Ag₂Pd₂Al₃ in Imm2, No. 44; GGA-PBEsol (remark: doubtful: the cell and its end members may not have kept one structure); mixing energy relative to Ag₄Al₃ and Pd₄Al₃ in the Immm structure -28.35 meV atom⁻¹